Computed values

collision-limit rate theory on PBE0-D3(BJ)//ωB97X-D3(BJ) run on gas-phase ligand exchange between ScCl3 and AlI3 to form ScCl2I and AlClI2 (remark: not checked against measurements; no saddle was found, and the real rate may be far lower; one step's saddle wasn't found in DFT; the pair may be trapped as a complex) finished: log10 of the upper-bound bimolecular rate constant in cm³/(molecule·s) at 100 °C (high-pressure limit) = -9.8, log10 of the upper-bound bimolecular rate constant in cm³/(molecule·s) at 200 °C (high-pressure limit) = -9.7, log10 of the upper-bound bimolecular rate constant in cm³/(molecule·s) at 300 °C (high-pressure limit) = -9.7, log10 of the upper-bound bimolecular rate constant in cm³/(molecule·s) at 400 °C (high-pressure limit) = -9.6
collision theory for hard spheres 5 Å across run on gas-phase oxidative addition Rh(MeCp) + HCl → RhH(MeCp)Cl (remark: not checked against measurements; no saddle was found, and the real rate may be far lower; needs a change of spin, so may be far slower; may be far slower at low pressure) finished: base-10 logarithm of an upper bound to the singlet-path bimolecular rate constant in cm³ molecule⁻¹ s⁻¹ at 100 °C in the high-pressure limit = -9.4, base-10 logarithm of an upper bound to the singlet-path bimolecular rate constant in cm³ molecule⁻¹ s⁻¹ at 200 °C in the high-pressure limit = -9.3, base-10 logarithm of an upper bound to the singlet-path bimolecular rate constant in cm³ molecule⁻¹ s⁻¹ at 300 °C in the high-pressure limit = -9.3, base-10 logarithm of an upper bound to the singlet-path bimolecular rate constant in cm³ molecule⁻¹ s⁻¹ at 400 °C in the high-pressure limit = -9.3
collision-limit rate theory on r2SCAN-D4//ωB97X-D3(BJ) run on gas-phase reaction Co(tmeda)Cl2 + BH3 → CoH(tmeda)Cl + BH2Cl, tmeda: tetramethylethylenediamine (remark: not checked against measurements; no saddle was found, and the real rate may be far lower) finished: log10 of the upper-bound bimolecular rate constant in cm³/(molecule·s) at 100 °C (high-pressure limit) = -18.8, log10 of the upper-bound bimolecular rate constant in cm³/(molecule·s) at 200 °C (high-pressure limit) = -16.5, log10 of the upper-bound bimolecular rate constant in cm³/(molecule·s) at 300 °C (high-pressure limit) = -14.9, log10 of the upper-bound bimolecular rate constant in cm³/(molecule·s) at 400 °C (high-pressure limit) = -13.8
collision theory for hard spheres 5 Å across run on insertion TaCl5(g) + SiH2(g) → Ta(SiH2Cl)Cl4(g) (remark: not checked against measurements; no saddle was found, and the real rate may be far lower; may be far slower at low pressure) finished: log10 of the upper-bound bimolecular rate constant in cm³/(molecule·s) at 100 °C (high-pressure limit) = -9.4, log10 of the upper-bound bimolecular rate constant in cm³/(molecule·s) at 200 °C (high-pressure limit) = -9.3, log10 of the upper-bound bimolecular rate constant in cm³/(molecule·s) at 300 °C (high-pressure limit) = -9.3, log10 of the upper-bound bimolecular rate constant in cm³/(molecule·s) at 400 °C (high-pressure limit) = -9.2
collision theory for hard spheres 5 Å across run on gas-phase abstraction NbH3Cp2 + H → NbH2Cp2 + H2 (remark: not checked against measurements; no saddle was found, and the real rate may be far lower) finished: log10 of the upper-bound bimolecular rate constant in cm³/(molecule·s) at 100 °C (high-pressure limit) = -8.7, log10 of the upper-bound bimolecular rate constant in cm³/(molecule·s) at 200 °C (high-pressure limit) = -8.6, log10 of the upper-bound bimolecular rate constant in cm³/(molecule·s) at 300 °C (high-pressure limit) = -8.6, log10 of the upper-bound bimolecular rate constant in cm³/(molecule·s) at 400 °C (high-pressure limit) = -8.5
collision-limit rate theory on r2SCAN-D4//ωB97X-D3(BJ) run on protolytic elimination of HCl from CoCl2 + N2H4 to form Co(NH2NH)Cl in the gas phase (remark: the same calculation in ωB97M-V missed its lab check on rates; no saddle was found, and the real rate may be far lower; the pair may be trapped as a complex) finished: log10 of the upper-bound bimolecular rate constant in cm³/(molecule·s) at 100 °C (high-pressure limit) = -16.6, log10 of the upper-bound bimolecular rate constant in cm³/(molecule·s) at 200 °C (high-pressure limit) = -14.9, log10 of the upper-bound bimolecular rate constant in cm³/(molecule·s) at 300 °C (high-pressure limit) = -13.7, log10 of the upper-bound bimolecular rate constant in cm³/(molecule·s) at 400 °C (high-pressure limit) = -12.9
collision-limit rate theory on PW6B95-D3(BJ)//ωB97X-D3(BJ) run on gas-phase ligand exchange between ScCl3 and Al(C2H5)3 to form Sc(C2H5)Cl2 and Al(C2H5)2Cl (remark: not checked against measurements; no saddle was found, and the real rate may be far lower; the pair may be trapped as a complex) finished: log10 of the upper-bound bimolecular rate constant in cm³/(molecule·s) at 100 °C (high-pressure limit) = -11.6, log10 of the upper-bound bimolecular rate constant in cm³/(molecule·s) at 200 °C (high-pressure limit) = -10.9, log10 of the upper-bound bimolecular rate constant in cm³/(molecule·s) at 300 °C (high-pressure limit) = -10.5, log10 of the upper-bound bimolecular rate constant in cm³/(molecule·s) at 400 °C (high-pressure limit) = -10.2
collision-limit rate theory on CCSD(T)//ωB97X-D3(BJ) run on the gas-phase protolysis AlCl3 + HN(CH3)2 → Al(N(CH3)2)Cl2 + HCl (remark: the same calculation in ωB97M-V missed its lab check on rates; no saddle was found, and the real rate may be far lower; the pair may be trapped as a complex) finished: log10 of the upper-bound bimolecular rate constant in cm³/(molecule·s) at 100 °C (high-pressure limit) = -17.3, log10 of the upper-bound bimolecular rate constant in cm³/(molecule·s) at 200 °C (high-pressure limit) = -15.8, log10 of the upper-bound bimolecular rate constant in cm³/(molecule·s) at 300 °C (high-pressure limit) = -14.8, log10 of the upper-bound bimolecular rate constant in cm³/(molecule·s) at 400 °C (high-pressure limit) = -14.1
collision-limit rate theory on PW6B95-D3(BJ)//ωB97X-D3(BJ) run on protolysis reaction AlCl3(g) + (CH3)2NNH2(g) → Al(CH3N(CH3)NH)Cl2(g) + HCl(g) (remark: the same calculation in ωB97M-V missed its lab check on rates; no saddle was found, and the real rate may be far lower; the pair may be trapped as a complex) finished: log10 of the upper-bound bimolecular rate constant in cm³/(molecule·s) at 100 °C (high-pressure limit) = -14.6, log10 of the upper-bound bimolecular rate constant in cm³/(molecule·s) at 200 °C (high-pressure limit) = -13.7, log10 of the upper-bound bimolecular rate constant in cm³/(molecule·s) at 300 °C (high-pressure limit) = -13.0, log10 of the upper-bound bimolecular rate constant in cm³/(molecule·s) at 400 °C (high-pressure limit) = -12.6
collision-limit rate theory on r2SCAN-D4//ωB97X-D3(BJ) run on oxidative addition reaction Ni(CO)3 + SiH2Cl2 → NiH(SiHCl2)(CO)3 in the gas phase (remark: the same calculation in ωB97M-V missed its lab check on rates; no saddle was found, and the real rate may be far lower; may be far slower at low pressure; the bond is only partly broken in the product) finished: log10 of the upper-bound bimolecular rate constant in cm³/(molecule·s) at 100 °C (high-pressure limit) = -9.7, log10 of the upper-bound bimolecular rate constant in cm³/(molecule·s) at 200 °C (high-pressure limit) = -10.3, log10 of the upper-bound bimolecular rate constant in cm³/(molecule·s) at 300 °C (high-pressure limit) = -10.8, log10 of the upper-bound bimolecular rate constant in cm³/(molecule·s) at 400 °C (high-pressure limit) = -11.3
collision-limit rate theory on CCSD(T)//ωB97X-D3(BJ) run on the gas-phase ligand exchange AlF3 + BH3 → AlHF2 + BH2F (remark: not checked against measurements; no saddle was found, and the real rate may be far lower) finished: log10 of the upper-bound bimolecular rate constant in cm³/(molecule·s) at 100 °C (high-pressure limit) = -11.3, log10 of the upper-bound bimolecular rate constant in cm³/(molecule·s) at 200 °C (high-pressure limit) = -10.6, log10 of the upper-bound bimolecular rate constant in cm³/(molecule·s) at 300 °C (high-pressure limit) = -10.2, log10 of the upper-bound bimolecular rate constant in cm³/(molecule·s) at 400 °C (high-pressure limit) = -9.9
collision theory for hard spheres 5 Å across run on RuF5 + SiCl3 → RuF4 + SiCl3F (abstraction, gas phase) (remark: not checked against measurements; no saddle was found, and the real rate may be far lower) finished: log10 of the upper-bound bimolecular rate constant in cm³/(molecule·s) at 100 °C (high-pressure limit) = -9.6, log10 of the upper-bound bimolecular rate constant in cm³/(molecule·s) at 200 °C (high-pressure limit) = -9.6, log10 of the upper-bound bimolecular rate constant in cm³/(molecule·s) at 300 °C (high-pressure limit) = -9.5, log10 of the upper-bound bimolecular rate constant in cm³/(molecule·s) at 400 °C (high-pressure limit) = -9.5